Calculated properties

crystal & space group & system & theory & remark & substitution energy E$_{sub}$ [eV] \\
\hline
Ga3Al3As2Sb4 & Pmm2 & Si substituting for As, 1 in 8 & LDA & doubtful: it includes the strain energy of another functional's geometry & 1.12 \\
zinc oxide ZnO & F-43m & As$_{\mathrm{O}}$ defect, on 1 of 16 sublattice sites & LAK & doubtful: it includes the strain energy of another functional's geometry & 5.83 \\
intermetallic RhCu$_{2}$ & P-3m1 & Ag$_{\mathrm{Rh}}$ defect, on 1 of 9 sublattice sites & vdW-DF & doubtful: it includes the strain energy of another functional's geometry & 0.54 \\
Pb2SnS2Se & P-3m1 & As substituting for Se, 1 in 4 & r²SCAN & doubtful & 1.46 \\
lanthanum platinum germanide La$_{2}$PtGe$_{3}$ & Pmm2 & Ca$_{\mathrm{La}}$ defect (next to 8 Ge and 4 Pt), on 1 of 8 sublattice sites & BEEF-vdW & doubtful: it includes the strain energy of another functional's geometry & 0.77 \\
magnesium lanthanum copper silicide MgLa$_{2}$Cu$_{4}$Si$_{3}$ & P-4m2 & In$_{\mathrm{Mg}}$ defect, on 1 of 4 sublattice sites & HSE06 & - & -0.34 \\
ordered Ge$_{0.5}$SiSn$_{0.5}$C & P6$_{3}$mc & As$_{\mathrm{Sn}}$ defect, on 1 of 8 sublattice sites & r²SCAN & - & 1.49 \\
Al3 N1 P2 & Imm2 & Pb$_{\mathrm{Al}}$ defect (next to 2 N), on 1 of 27 sublattice sites & r2SCAN+SOC & - & 2.79 \\
intermetallic Sr$_{2}$Ag$_{4}$GaSn$_{3}$ & C222 & Na$_{\mathrm{Sr}}$ defect, on 1 of 6 sublattice sites & PET-OMat-S (machine-learned potential) & - & 1.54 \\
Al4 C1 O4 & Cmc2$_{1}$ & As$_{\mathrm{C}}$ defect, on 1 of 6 sublattice sites & r2SCAN+rVV10 & - & 3.28 \\
copper iron cobalt germanide CuFeCoGe$_{2}$ & P2/c & Au$_{\mathrm{Cu}}$ defect, on 1 of 6 sublattice sites & LDA & doubtful: it includes the strain energy of another functional's geometry & 0.59 \\
2H-WS$_{2}$ & - & Si$_{\mathrm{W}}$ defect, on 1 of 8 sublattice sites & vdW-DF3-opt1 & - & 4.04 \\